compound, space group, case, functional, remark, result, measured
trigonal Pb2CdSeTe2, "P3m1, No. 156", -, DFT-r2SCAN, doubtful, m_e* 0.21 m_0, -
orthorhombic Y4Co3Ga, "Pmm2, No. 25", -, AM05, -, density of electronic states g(E) within roughly 0.4 eV on either side of the Fermi level 1.041 states/eV per atom; spin polarisation in the vicinity of the Fermi level -15.49 %; highest spin moment of any atom 0.674 Bohr magnetons, -
(001) monoclinic SrRuPb2O6 surface, "P2_1/c, No. 14", 4.1 Å thick layer, DFT-PBEsol, -, surface energy 0.67 J/m², -
alpha-alumina, "R-3c, No. 167", "copper-on-aluminum substitution (Cu_Al), substituted fraction x = 1/16", PBEsol+U, -, net μ_spin per cell 2 Bohr magnetons; highest spin moment of any atom 0.920 Bohr magnetons, -
orthorhombic SnSi3C2Ge2, "Fmm2, No. 42", "neutral carbon vacancy defect (Vac_C), supercell size: 32 atoms", DFT-r2SCAN, "doubtful: the cells may differ in a second way, such as a distortion that only some of them made, so their differences needn't come from the stated change", density of electronic states g(E) within roughly 0.4 eV on either side of the Fermi level 0.201 states/eV per atom, -
(100) monoclinic SrIn2I4 surface, "C2/m, No. 12", 6.1 Å thick layer, mBEEF, -, IP 6.11 eV, -
CoCuAl5, R3m, -, EAM (force field), doubtful: it relaxed to a cell whose proportions differ from the given one's by over 8%, VRH shear modulus G 37.27 GPa; polycrystalline Young's modulus (Hill) 98.45 GPa; C11 153.3 GPa; C12 71.18 GPa; C13 60.03 GPa; C33 137.9 GPa, -
(10-10) hexagonal Hf6Si2P surface, "P-62m, No. 189", 12.4 Å thick layer, SOGGA, doubtful: it includes the strain energy of another functional's geometry, surface energy 2.52 J/m², -
monoclinic Pb4S2SeTe, "Pm, No. 6", "neutral tellurium vacancy defect (Vac_Te), supercell size: 32 atoms", DFT-HSE06, -, computed largest E_g near the Fermi energy 0.288 eV; computed energy gap between occupied and unoccupied states 0.022 eV, -
tetragonal Mn2RuZnN, "P4/mmm, No. 123", "neutral nitrogen vacancy defect (Vac_N), vs. pure elements, 40 atoms/cell", DFT-r2SCAN, -, defect formation energy 0.42 eV, -
Ti2Mo2S5Se3, P3m1, "neutral Mo vacancy (next to 3 S and 3 Se), 36-atom cell", optPBE-vdW, -, density of electronic states g(E) within roughly 0.4 eV on either side of the Fermi level 0.450 states/eV per atom, -
NbVB, I4/mmm, "(100) surface, 4.9 Å film", optB88-vdW, -, E_vac − E_F 3.78 eV, -
tetragonal CaAuGa6, "P4/mmm, No. 123", "copper-on-gold substitution (Cu_Au), substituted fraction x = 1/4", HISS, -, density of electronic states g(E) within roughly 0.4 eV on either side of the Fermi level 0.228 states/eV per atom, -
enargite (Cu3AsS4), -, "platinum-on-arsenic substitution (Pt_As), substituted fraction x = 1/4", DFT-HSE06, -, density of electronic states g(E) within roughly 0.4 eV on either side of the Fermi level 0.108 states/eV per atom, -
triclinic TlAsS2, "P-1, No. 2", "free-standing 2D crystal, 1L nanosheet", HSE12, -, computed minimum vertical band gap 2.389 eV, "bulk TlAsS2 (lorandite, P21/c): band gap = 1.8 eV"
La2Cu2Al3Ga3, C2, -, DFT-HSE06, -, computed band gap 0.00 eV, -